HSE predicts that neutral Hf on the Ga site (site 1 of 3) in orthorhombic HfFe6Ga6 in Immm (26-atom supercell) has a N(E) within ~0.4 eV of E_F of 0.306 states/eV per atom, a spin polarisation in the vicinity of the Fermi level of 2.77 %, a net spin magnetization integrated over the cell of 30.07 Bohr magnetons and a highest spin moment of any atom of 2.934 Bohr magnetons.
rev-vdW-DF2 gives monoclinic As2OSeS in C2/m a ΔH_f of -0.49 eV/atom.